Computed values

Task: estimate the RPBE ΔSCF on r2SCAN+rVV10 geometries result for an F atom (bonded to 3 Mo of the surface) of reacted HF (split into F (on Mo) and H (on Mo)) on Mo(110)-(2×1) with 0.5 ML of O in threefold hollow sites (coverage = 0.89/nm2) (remark: its lab check passed, but had no case like this; other products may be lower).
Answer: core-level F 1s binding energy (from the Fermi level, calibrated to one measured line) 684.67 eV

Q: What does ωB97X-D3(BJ) give for gaseous RuI2(CO)4⁻ (doublet, in loosely held pieces, anion of: tetracarbonyldiiodoruthenium)?
A: The Hirshfeld charge on the Ru atom is 0.18 e, the Hirshfeld charge on each I atom is -0.38 e, the Hirshfeld spin population on the Ru atom is 0.60 and the Hirshfeld spin population on each I atom is 0.06.

Task: estimate the ωB97X-D3(BJ) result for the gas-phase ligand exchange Ir(acac)(CO)2 + SiH(CH3)3 → IrH(CO)2 + Si(CH3)3(OC(CH3)(CHC(CH3)(O))) (acac: acetylacetonate).
Answer: transition-state entropy at 298 K and 1 bar (relative to the separated reactants, singlet path, step 2 of 2) -182.3 J/(mol K) and zero-point contribution to the transition-state enthalpy (relative to the separated reactants, singlet path, step 2 of 2) 2.1 kJ/mol

Q: What does r2SCAN ΔSCF on r2SCAN+rVV10 geometries give for an N atom (in C9H17N2Zr; bonded to 2 C and Zr; accepting an H bond from N; one of 2 alike) of the adsorbed product of the step N-H* + ZrCp(NMe2)3 → N-Zr(C5H5)(NMe2)2* + HNMe2 on β-Si₃N₄(0001) surface with 6.0 NH₂ and 6.0 NH groups per nm² (coverage = 0.67/nm2) (remark: its lab check passed, but had no case like this; the product may have lower forms)?
A: The core-level N 1s binding energy (from the vacuum level of the adsorbate-free surface, calibrated to one measured line) is 401.86 eV, the core-level N 1s binding-energy shift (relative to the substrate's own line) is 1.44 eV, the initial-state part of the N 1s shift (relative to the substrate's own line) is 1.22 eV and the final-state (screening) part of the N 1s shift (relative to the substrate's own line) is 0.22 eV.

Q: What does LDA give for Pca2₁ Hf₀.₅Zr₀.₅O₂ with 6.25% Ca on cation sites, compensated by vacancies on 3.12% of O sites (single-domain (001) epitaxial film at -2% in-plane biaxial strain, single Hf₁₅Zr₁₅Ca₂O₆₂ SQS, 1 ∥ long axis, 3 ∥ polarization defined relative to the fluorite phase) (remark: not checked against measurements)?
A: The elastic constant C11 is 372 GPa, the elastic constant C22 is 379 GPa, the elastic constant C33 is 417 GPa, the elastic constant C23 is 155 GPa, the elastic constant C13 is 154 GPa and the elastic constant C12 is 218 GPa.

Task: estimate the HSE06 at r2SCAN's lattice result for Si on Ga's site next to a vacancy of In in InGaZnO4 in P2/m (Ga and Zn ordered in rows, charge -2, C1 symmetry, local vibrational mode: the 3rd highest of 4) (remark: its lab check passed, but had no case like this).
Answer: harmonic wavenumber 830 cm-1

Task: estimate the HISS result for a substitutional nitrogen impurity (N_O) in an amorphous oxide of In and Zn in the atomic ratio 1:1 (O site initially coordinated by four In (2.10, 2.14, 2.17, 2.18 Å), Fermi level at the CBM, chemical potentials from ½N₂ and ½O₂) (remark: a learned potential made the glass; not checked against measurements, and a related check on crystals missed; a single hole may be bound too weakly; one site in one model).
Answer: formation energy (charge 0) 5.15 eV

Q: What does rev-vdW-DF2 give for the Si-terminated NbSi₂(101̄2) surface with one Si atom at 4.1 Å depth replaced by S?
A: The height of S above the clean surface's top atoms is -4.17 Å, the displacement of S from the lattice site is 0.05 Å, the distance from S to the nearest Nb is 2.49 Å, the distance from S to the nearest Si is 2.68 Å, the Bader charge of S is -0.98 e and the largest displacement of a host atom is 0.14 Å.

Task: estimate the r²SCAN result for a C interstitial (Cᵢ) in iridium (Ir) in Fm3̄m, cubic (periodic simulation cell of 108 sites).
Answer: Bader charge of C -0.61 e, shortest C-Ir distance 2.03 Å, coordination number of C 6, relaxation volume 8.3 Å³ and isotropic value of the elastic dipole tensor 19.7 eV

Task: estimate the r2SCAN ΔSCF on r2SCAN+rVV10 geometries result for an O atom (bonded to C, and to Ga of the surface) of intact adsorbed acetic acid on bare GaAs (110) substrate (coverage = 0.74/nm2) (remark: not checked against measurements).
Answer: initial-state part of the O 1s shift (relative to O bonded to C in gaseous AcOH) 2.01 eV

Q: What does transition-state theory on rev-vdW-DF2//r2SCAN+rVV10 give for the reaction HfCl4 → HfCl3* + Cl* at a full inhibitor layer of pyrrole (bound by pyrrole → C4H4N* + ½ H2; 4.0 per nm²), less one molecule per cell, on clean copper (111) surface (1.48 nm² supercell, gas pressure 10 Pa) (remark: not checked against measurements; an unconfirmed saddle; the inhibitors move aside, over an unknown barrier; the product can fall back, so it assumes a further step that takes 1 s; with estimated vibrations)?
A: The log10 of the net rate per site in s⁻¹, ignoring competing reactions (150 °C) is -4.6, the log10 of the net rate per site in s⁻¹, ignoring competing reactions (250 °C) is -3.6 and the log10 of the net rate per site in s⁻¹, ignoring competing reactions (350 °C) is -3.0.

Task: estimate the r2SCAN+rVV10//rev-vdW-DF2 result for the surface reaction Al(CH₃)₃Cl_ads → Al(CH₃)₂Cl_ads + CH₃_ads at the Al/Ir-terminated (110) surface of IrAl (remark: the same calculation in rev-vdW-DF2 missed its lab check).
Answer: activation barrier from the adsorbed reactant 0.10 eV